Computed values

- m-hafnium oxide, substitutional barium on the hafnium site next to substitutional zirconium on the hafnium site, charge -1, spin 1/2, about C1 symmetry, nucleus: Hf with 7 O at 2.00 to 2.74 Å, 2.74 Å from the atom with the most spin: DD-PBE0 on HSE06 geometries (remark: this charge is never the stable one; the isotropic part lacks core polarization) Hf-177 isotropic HFCC -15.0 MHz, ¹⁷⁷Hf dipolar HFC A_dip (A∥ = A_iso + 2A_dip) 0.31 MHz